First-principles data

AgCuGa2S2Te2 (C2) | PBEsol | volume 24 Å³/atom
orthorhombic CuZnCsSe2 (Cmme) | PBEsol | bulk modulus 23 GPa
trigonal LaCa2S3 (P-3m1) | HSE06 | calculated electronic band gap 0.0 eV
tetragonal AlRh2Ta (I4/mmm) | PBEsol | bulk modulus 240 GPa
rhombohedral Bi2SnSe2Te2 (R3m), (0001) in-plane biaxial strain of +0.8% | rVV10 | lowest zone-center optical phonon frequency (negative if imaginary) 30.02 cm-1
cubic LaBa2SbO6 (Fm-3m) | r²SCAN | calculated smallest direct gap 4.924 eV
triclinic BiMgSbF12 (P1), (001) in-plane biaxial strain of +1.5% | rMS-RPBEl | calculated smallest direct gap 3.310 eV
BaSrH3I (C2/m) | PBEsol | formation energy -1.0 eV per atom
Ag2Al2Se3S (C2) | LDA | formation energy -0.6 eV per atom
orthorhombic TaHf3CN3 (Pmm2) | PET-OMAD-S (machine-learned potential) | bulk modulus 269 GPa
SrAg2Se2 (P-3m1) | PBEsol | calculated smallest direct gap 0.408 eV
Ru3Cu (Pmmm) | HSE06 (remark: without LO-TO splitting) | highest-frequency Γ mode without LO–TO splitting 261 cm-1
orthorhombic CdGePBi (I212121) | r2SCAN+D3(BJ) | volume 27 Å³/atom
rhombohedral ZnCdMg2O4 (R-3m), +2% strain applied along the [0001] axis | MACE-MPA-0 (machine-learned potential) | ΔE vs. the undeformed cell 2.977 meV per atom | uniaxial stress (tension positive) 4.468 GPa
rhombohedral AlGa3As4 (R3m), at the lattice parameters of Ga3AlP4 | PET-OMAD-S+D3(BJ) (machine-learned potential) | lowest zone-center optical phonon frequency (negative if imaginary) 26.78 cm-1
tetragonal Ga2AgNaTe4 (I-4), (001) in-plane biaxial strain of -1.5% | r²SCAN | ΔE vs. the undeformed cell 1.387 meV per atom | half-trace of the in-plane stress tensor (compression negative) -0.467 GPa
orthorhombic ZnCuPt2 (Pmmm) | HSE06 | lowest zone-center optical phonon frequency (negative if imaginary) 84.53 cm-1
rhombohedral Be3HgS3Se (R3m), +2% axial strain along [11-20] at fixed cross-section | PBEsol | calculated electronic band gap 1.3 eV
cubic AuFe4Nb (F-43m), at the lattice parameters of ZrFe4Au | HSE06 | calculated electronic band gap 0.0 eV
Ga2Se5 (I4/m) | PBEsol | static dielectric constant 22
orthorhombic PdF4 (Fdd2), biaxially strained by +2.4% in the (001) plane, cell otherwise fixed | PBEsol (remark: doubtful) | mean clamped-ion dielectric constant 5.098 | static refractive index n(0) averaged over directions 2.258
monoclinic SnHg2GeAs2P2 (C2) | r²SCAN | formation energy 0.0 eV per atom
orthorhombic AlCaNO (Pmc21) | AM05 | hole conductivity effective mass (directional harmonic mean) 1.198 mₑ
trigonal Pt2TiSe6 (P-3m1) | GFN1-xTB (tight binding) (remark: doubtful: it relaxed to a cell whose proportions differ from the given one's by over 8%) | lowest zone-center optical phonon frequency (negative if imaginary) -48.08 cm-1
tetragonal BiZnHf (I4/mmm) | r²SCAN | calculated electronic band gap 0.0 eV
orthorhombic Cd4MgS2Se3 (Imm2), (001) in-plane biaxial strain of +3% | PBEsol (remark: doubtful) | mean clamped-ion dielectric constant 6.693 | static refractive index n(0) averaged over directions 2.587
wakefieldite (VYO4), external pressure of 3 GPa | HSE06+BSE | E_b^exc of the direct-exciton ground state 1.031 eV | lowest dipole-allowed exciton energy 3.984 eV | n(589 nm) with excitonic effects 2.125 [experimental value: VYO4 (zircon type, I41/amd) at ambient pressure: refractive index = 1.98 (at 589 nm, synthetic)]
trigonal Mo2C (P-3m1) | SG4 | volume 12 Å³/atom
MgY3O (Pm-3m), on the lattice of MgSc3O | HSE06 | calculated electronic band gap 0.0 eV
rhombohedral Zn2Mg3O5 (R-3m) | PET-OMAD-S (machine-learned potential) | Hill-averaged shear modulus G_H 94.27 GPa | isotropic Young's modulus in the Voigt–Reuss–Hill (VRH) scheme 239.6 GPa | stiffness matrix element C11 326.7 GPa | stiffness matrix element C12 106.1 GPa | stiffness matrix element C13 92.09 GPa | stiffness matrix element C33 333.4 GPa
hexagonal Mo3WS8 (P-6m2) | rVV10 | formation energy -1.0 eV per atom
CdZnHg2SeTe3 (Cm) | N12 | volume 32 Å³/atom